| compound | space group | system | method | remark | result |
|---|---|---|---|---|---|
| C | Fd-3m | Br migration by the interstitial mechanism, path: the lowest for long-range travel, charge -1 | HSE06 | depends on the cell's size; the same calculation in r2SCAN missed its lab check | migration volume (positive if pressure raises the barrier) -1.7 Å³; dE_m/dε for in-plane biaxial strain, (001) plane (ε > 0 in tension, min. over orientations) -74 meV/%; strain derivative of the migration barrier for biaxial strain in the (001) plane (tensile positive), maximum over orientations 407 meV/%; min. dE_m/dε over orientations (uniaxial stress ∥ [110], tensile ε > 0) -77 meV/%; max. dE_m/dε over orientations (uniaxial stress ∥ [110], tensile ε > 0) 433 meV/% |
| W→Ru substitution (W in place of Ru) at the Σ3 (112)[1-10] symmetric tilt GB in CsCl-structure RuAl | - | solute coverage of one atom per 0.87 nm² | r2SCAN | not checked against measurements; the host has moments that may be an artifact | segregation energy at the most stable site, relative to a substitutional site in bulk RuAl (negative = favorable segregation) -0.70 eV |
| orthorhombic (Pca2_1) Hf0.5Zr0.5O2(001) ferroelectric capacitor with Zr-terminated ZrB2(0001) electrodes at zero bias | - | ferroelectric: ordered alloy, 8 cation layers, single domain, electrodes: AlB2-type ZrB2 strained to the ferroelectric, interfaces: abrupt, polarization reference: cubic fluorite | r²SCAN+rVV10 | this method missed its lab check; includes any change in the interface's bonding | n-type SBH difference between polarization states (away from minus toward the electrode) 0.42 eV; n-type SBH difference between polarization states (away from minus toward the electrode, scaled to large film thickness) 0.48 eV; effective screening length of the metal–ferroelectric interface 0.039 Å |
| the gas-phase ion-pair formation e⁻ + CoCp(CO)(N2) → CoCp(CO)⁻ + N2⁺ + e⁻ | - | - | B2GP-PLYP-D3(BJ)//ωB97X-D3(BJ) | not checked against measurements; the double hybrid and the other functionals disagree; a ground state's spin is unsure | thermochemical onset at 0 K 16.30 eV |
| adsorbed O2 on Ru(10-15) | - | - | detailed balance with unit sticking on RPBE//rev-vdW-DF2 | the same calculation in rev-vdW-DF2 missed its lab check on binding energies; some starts fell apart, so it may be short-lived | log10 of the desorption rate constant in s⁻¹ at 200 °C -7.0; log10 of the desorption rate constant in s⁻¹ at 300 °C -3.0; log10 of the desorption rate constant in s⁻¹ at 400 °C -0.2 |
| aqueous equilibrium [GaCl5]²⁻ + Cl⁻ ⇌ [GaCl6]³⁻ | - | - | PBE0-D3(BJ)/SMD//B3LYP-D4 with 12 explicit outer waters | the same calculation in ωB97M-V/SMD missed its lab check; the method's mean absolute error on like measurements is 2.2 log units; a species often fell apart among outer waters | lg K for complex formation at 25 °C -10.2 |
| clean Cu(111) surface | - | reaction [C6H5N]H* + SiH3(NiPr2) → [C6H5N]SiH3* + HNiPr2 (SiH3(NiPr2) = (diisopropylamino)silane) at a full inhibitor layer of aniline (bound by aniline → C6H6N* + ½ H2; 5.4 per nm²), less one molecule per cell,, lateral cell area 1.48 nm², under 10 Pa of gas | transition-state theory on r²SCAN+rVV10 | not checked against measurements; a higher saddle may lie on the way; an unconfirmed saddle; other bonds change too; with estimated vibrations | lg(r_net / s⁻¹) per site, competing pathways excluded, T = 150 °C -17.1; lg(r_net / s⁻¹) per site, competing pathways excluded, T = 250 °C -14.1; lg(r_net / s⁻¹) per site, competing pathways excluded, T = 350 °C -12.0 |
| Σ5 (790)/(11 -3 0)[001] asymmetric tilt grain boundary in bcc Ta | - | - | r2SCAN | this method missed its lab check | grain-boundary energy, γGB 1.582 J/m²; ΔV/A 0.21 Å |
| freestanding (100)-oriented Hf0.5Zr0.5O2 thin film 6 cation layers thick, cut from the ferroelectric orthorhombic Pca2_1 phase | - | polar axis: c, ordering: alternate Hf/Zr planes, surface substitution: O → NH, count on each face: 2 per 26 Å² cell | PBEsol on r²SCAN+rVV10 geometries | not checked against measurements | specific surface energy (mean of both faces, relative to the crystal and free NH3 and H2O at 0 K) 2.76 J/m²; E_form referenced to monoclinic P21/c bulk and free molecular NH3 and H2O at 0 K 787.8 meV per cation; E(parent bulk) − E(monoclinic P21/c bulk) 55.2 meV per cation; surface functionalization energy per O replaced by NH (from the bare film, reactant NH3, byproduct H2O, negative if downhill) 0.969 eV |
| a-InGaZnO4 at a low density of 4.75 g/cm³ | - | O atom (bonded to 1 In and 3 Zn; 3.35 Å from the defect) at an O vacancy (charge 0; the missing O was bonded to 3 In; nearest metals In at 1.7 Å, In at 1.9 Å, In at 2.0 Å, Zn at 3.1 Å and Zn at 3.4 Å) | r2SCAN | not checked against measurements; a learned potential made the glass; with the core hole its sign may differ | O 1s BE shift (initial state only) vs. mean O BE of the defect-free film 0.44 eV; O 1s binding energy shift in the initial-state approximation, relative to the same atom without the defect 0.23 eV |
| amorphous phase of In-Ga-Zn-O with 10:1:1 cation stoichiometry | - | O atom (bonded to 4 In at 2.19 to 2.36 Å), quenched sample no. 3, free of defects | r2SCAN | such values missed their lab check; a learned potential made the glass | ¹⁷O quadrupole coupling C_Q (eQV_zz/h) -1.49 MHz; electric field gradient asymmetry parameter 0.80 |
| rutile (titania) | - | point defect Ga_Ti, charge +1, spin 1, about Cs symmetry, nucleus: O with 1 Ga at 2.02 Å and 2 Ti at 2.12 to 2.13 Å, with the most spin, mean of 2 alike | r²SCAN on HSE06 geometries | in a test radical the isotropic part was over 25% off the all-electron value | isotropic hyperfine interaction with the oxygen-17 nucleus -47.8 MHz; anisotropic part b of the ¹⁷O hyperfine interaction (A∥ = a_iso + 2b) -59.4 MHz |
| one Cu adatom on freestanding intact graphene with the in-plane lattice expanded by 4% biaxially | - | - | HSE06+rVV10 on r²SCAN+rVV10 geometries | the same calculation in r2SCAN+rVV10 missed its lab check | adsorption energy at the most stable site, relative to the isolated atom (positive = bound) 0.38 eV; energy of the transition state for crossing the sheet, with the free atom as zero 6.84 eV |
| freestanding (101)-oriented ZrO2 thin film 8 cation layers thick, cut from the ferroelectric orthorhombic Pca2_1 phase | - | polar along c, each face carrying 4 H2O per 37 Å² cell, with 1 H⁺ fewer on the positive face and 1 more on the negative face | r²SCAN+rVV10 | not checked against measurements; some molecules are loosely bound and turn easily; sensitive to the arrangement of H; the k-mesh can miss a band edge | electron affinity E_vac − EC (bulk EC, surface with positive bound polarization charge) 2.02 eV; bulk-referenced electron affinity (negative polarization face) 0.73 eV |
| Ni→Al substitution (Ni in place of Al) at the Σ3 (112)[1-10] symmetric tilt GB in CsCl-structure NiAl | - | substituting on the most open Al site, one antisite atom per 0.80 nm² | r2SCAN | not checked against measurements | segregation energy from substitutional solution in the NiAl bulk (negative when the solute is bound) 0.14 eV |
| gas-phase reaction Rh(iPr-amd)(CO)2 + NH3 → Rh(NH2)(CO)2 + HiPr-amd | - | iPr-amd: N,N'-diisopropylacetamidinato | transition-state theory on ωB97M(2)//PBE0-D3(BJ) | not checked against measurements; the saddle lies below the separated products; the barrier from the reactants' complex may be much higher | base-10 logarithm of the per-molecule reaction rate in s⁻¹ at 200 °C and p(co-reactant) = 100 Pa -7.8; base-10 logarithm of the per-molecule reaction rate in s⁻¹ at 300 °C and p(co-reactant) = 100 Pa -4.7; base-10 logarithm of the per-molecule reaction rate in s⁻¹ at 400 °C and p(co-reactant) = 100 Pa -2.6 |
| sapphire (aluminium oxide) | - | point defect Ag_Al, charge state -2, off-center Ag, free-carrier scattering neglected, defect concentration 1×10²⁰ cm⁻³, directionally averaged | r²SCAN + T-matrix and Boltzmann transport | this method missed its lab check on dopants that give free carriers; the defect's scattering is probably a little low; may not be converged in the phonon mesh | kL (T = 200 K) 39.5 W m-1 K-1; kL (T = 400 K) 19.9 W m-1 K-1; kL (T = 600 K) 14.0 W m-1 K-1 |
| aqueous half-reaction [Fe(OH)(H2O)5]²⁺ + e⁻ ⇌ [Fe(OH)(H2O)5]⁺ | - | - | ωB97M-V/SMD//B3LYP-D4 with 12 explicit outer waters | the method's mean absolute error on like measurements is 0.19 V | standard redox potential (vs. SHE) 0.71 V |
| SiOCH, modeled as methylated amorphous SiO2 with 2.8 Si-CH3 and 1.4 OH per nm² | - | reaction O-H* + MoOCl4 → O-MoOCl3* + HCl, lateral cell area 1.45 nm², under 10 Pa of gas | transition-state theory on HSE06-D3(BJ)//r²SCAN+rVV10 | r2SCAN+rVV10 missed its lab check on sticking probabilities; one patch of a glass that a learned potential made; the slab may have a lower form | Arrhenius activation energy for reaction from the adsorbed state (250 °C) 0.60 eV; base-10 logarithm of the unimolecular rate constant from the adsorbed state in s⁻¹ at 250 °C 6.9; log kb (base 10, backward reaction, s⁻¹) at 250 °C 8.5; log10 of the fraction of impinging molecules that react at 250 °C -3.0 |
| gas-phase abstraction TS for NbCl5 + H → NbCl4 + HCl | - | via the spin-doublet route | ωB97X-D3(BJ) | - | r(Nb–Cl) for the bond being broken 2.33 Å; bond order (Mayer) of the Nb–Cl bond undergoing cleavage 1.03; forming H–Cl bond length 2.02 Å; H–Cl Mayer bond order (forming bond) 0.14 |
| bare Au(111) surface | - | ordered monolayer of the carboxylic acid C13H26O2 (R-COOH → RCOO* + ½ H2, R = dodecyl) | rev-vdW-DF2 | not checked against measurements; without the herringbone reconstruction; a small difference, which magnifies errors | reaction energy per additional molecule as coverage goes from 3.92 to 4.58 nm⁻² (negative if favourable) -0.8 eV; reaction energy per additional molecule as coverage goes from 4.58 to 5.49 nm⁻² (negative if favourable) -1.0 eV |
| aniline adsorbed on bare CoSi2(111), ending in a Si-Co-Si trilayer | - | non-dissociative adsorption, θ = 0.91 nm⁻² | r²SCAN+rVV10 | - | length of the shortest adsorbate-to-surface N-Si bond 1.99 Å; largest change in C-N bond length on adsorption 0.063 Å; largest change in N-H bond length on adsorption 0.014 Å; maximum adsorption-induced C–C bond length change -0.012 Å |
| OsBr3 + Br channel of gas-phase OsBr4 dissociation | - | - | ωB97M-V//ωB97X-D3(BJ) | not checked against measurements; a ground state's spin is unsure | bond dissociation energy at 0 K 2.37 eV |
| an adatom of Pt on free-standing monolayer InSe | - | - | r²SCAN+rVV10 + spin-orbit coupling | such values missed their lab check | (+/0) charge transition level above the VBM 0.03 eV; (+/0) charge transition level below the CBM 2.02 eV; defect level ε(+1/0) with respect to the vacuum level -6.21 eV; (0/−) charge transition level above the VBM 2.11 eV; (0/−) charge transition level below the CBM -0.06 eV; defect level ε(0/-1) with respect to the vacuum level -4.13 eV |
| gas-phase release of a singly charged chlorine cation from TaCl3Br⁺ to form TaCl2Br | - | - | ωB97M-V//ωB97X-D3(BJ) | not checked against measurements; a ground state's spin is unsure | energy of dissociation at 0 K 10.23 eV |
| F-covered TiN(100) at a coverage of 16.8 F atoms/nm², starting from the clean surface | - | reaction 1/2 F2(g) → F(surface), simulation cell with a 0.71 nm² cross-section parallel to the surface | RPBE//r²SCAN+rVV10 | not checked against measurements; a rebuilt layer, which a real surface needn't reach; the slab may be too thin | ΔEr averaged over coverage from 0 to this value -3.58 eV; coverage-averaged reaction energy, 11.2 nm⁻² → this coverage -3.27 eV |
| the reaction SiH* → H* + Si* on Mo(110) precovered with 10.7 F per nm² | - | 1.12 nm² cell | harmonic transition-state theory on RPBE//rev-vdW-DF2 | the layer rearranges into a higher form than its reference, and a lower one may exist; the layer has a lower arrangement that the search missed; the saddle is mainly another motion than the bond's breaking | log10 of the forward rate constant in s⁻¹ at 200 °C 9.5; log10 of the forward rate constant in s⁻¹ at 300 °C 10.2; log10 of the forward rate constant in s⁻¹ at 400 °C 10.6; log10 of the reverse rate constant in s⁻¹ at 300 °C, per site at unit coverages 9.4 |
| the reaction CH3CH2CHCH2* → CH3CHCHCH2* + H* on Ir(111) | - | - | r²SCAN+rVV10//rev-vdW-DF2 | the same calculation in rev-vdW-DF2 missed its lab check | barrier height from the adsorbed reactant to the transition state 0.35 eV; apparent activation barrier, referenced to the gas-phase reactant -1.32 eV |
| gas-phase electron-impact dissociative ionization Mn(CO)2 + e⁻ → CO⁺ + Mn(CO) + 2e⁻ | - | - | CCSD(T)//ωB97X-D3(BJ) | not checked against measurements; some of this molecule's thresholds have a large triples correction; spin-contaminated; a ligand is only loosely held, with no true bond | thermochemical onset at 0 K 14.19 eV |
| gas-phase dissociation Ga(MeCp)Me2⁺ → GaMe2 + MeCp⁺ | - | - | ωB97M-V//ωB97X-D3(BJ) | not checked against measurements; a ground state's spin is unsure | energy of dissociation at 0 K 3.47 eV |
| amorphous In-Ga-Zn oxide (In:Ga:Zn = 1:1:4) | - | O atom (neighbours In at 2.05 Å (which has 4 O), In at 2.25 Å (6 O), In at 2.27 Å (6 O), Zn at 2.28 Å (4 O); 1.96 Å from the defect) at an O vacancy (charge +2; the missing O was bonded to 1 In and 3 Zn; nearest metals Zn at 1.9 Å, Zn at 2.1 Å, In at 2.2 Å, Zn at 2.5 Å and Zn at 3.6 Å) | r2SCAN | such values missed their lab check; a learned potential made the glass | ¹⁷O quadrupole coupling C_Q (eQV_zz/h) 2.66 MHz; electric field gradient asymmetry parameter 0.70 |
| cyclo[CH2CH2CH2CH2CH] adsorbed on Ni/Si-terminated NiSi(010) (axes b < a < c) | - | - | rev-vdW-DF2 | this method missed its lab check | ΔEf [CH4(g)/H2(g) reference] 2.89 eV |